When isolated Pd atom on free-standing monolayer 1H-MoS2 with one Nb-for-Mo substitution (at the transition state for passing through) is calculated with r2SCAN+rVV10, the minimum Pd–Nb distance is 3.01 Å and the energy required to deform the sheet is 6.56 eV.